Simulation summary

InB3NP3 (No. 6), under 9 GPa; r2SCAN; cell volume per atom 12.4 Å3/atom
PbSiGe2 (Pmm2), -1.5% biaxial strain in the (001) plane; HSE06; cell volume per atom 25.6 Å3/atom
MgCdHg2S4 (magnesium cadmium mercury sulfide) (No. 99); PET-MAD-S 1.6 (machine-learned potential); cell volume per atom 20.3 Å3/atom
Ga3PAsSb (No. 156); PET-MAD-S 1.6 (machine-learned potential); cell volume per atom 23.9 Å3/atom
InGa5P2Sb4 (No. 156), (0001) plane strained biaxially by +0.75%; PET-MAD-S 1.6+D3(BJ) (machine-learned potential); cell volume per atom 26.7 Å3/atom
C16H11IO (No. 1); r²SCAN+D3(BJ); cell volume per atom 10.9 Å3/atom
Cd4OTe3 (P3m1); PBEsol; cell volume per atom 29.4 Å3/atom
Ta4Re intermetallic (No. 87); r2SCAN; cell volume per atom 17.3 Å3/atom
Mg3AlSn4 intermetallic (No. 47); BEEF-vdW; cell volume per atom 24.0 Å3/atom
CdLaAu2Zn2 (P-3m1), +0.75% uniaxial strain along [11-20]; r2SCAN; cell volume per atom 20.8 Å3/atom
Hg3Zn3Se4Te2 (Cm), +1.6% biaxial strain in the (100) plane; HSE06; cell volume per atom 28.6 Å3/atom
CBrN (No. 160); r²SCAN+D3(BJ); cell volume per atom 21.7 Å3/atom
TlSnSbBr6 (No. 149), (0001) plane strained biaxially by -3.6%; HSE06; cell volume per atom 38.8 Å3/atom
CaCuAs (calcium copper arsenide) (No. 194); PBEsol; cell volume per atom 19.4 Å3/atom
TaAsS (P4/nmm); r2SCAN; cell volume per atom 17.3 Å3/atom
Pt5CuP (platinum copper phosphide) (No. 123), (001) plane strained biaxially by -0.75%; PBEsol; cell volume per atom 14.5 Å3/atom